DFT results

HISS predicts that a (001)-oriented surface of monoclinic CrP4 (space group C2/c, no. 15) (5.3 Å film) (remark: doubtful: it includes the strain energy of another functional's geometry) has a surface energy of 1.27 J/m².
r2SCAN+SOC predicts that the (11-20) surface of Y2Cu2GeSn (space group P3m1) (4.4 Å film) (remark: doubtful: it includes the strain energy of another functional's geometry) has a surface energy of 1.33 J/m².